Calculated properties

Formula, Case, Theory, Remark, A_iso(¹⁰¹Ru) [MHz], Axial component b of the ¹⁰¹Ru hyperfine tensor (A∥ = A_iso + 2b) [MHz]
baddeleyite-type HfO2, "Ru incorporated on the Hf sublattice, charge 0, spin 1, about C1 symmetry, nucleus: Ru with 6 O at 1.92 to 2.19 Å, part of the defect and with the most spin", r2SCAN on HSE06 geometries, "transition-metal guests' couplings missed their lab check; the orbital term is left out, and may be large", 74.1, 17.3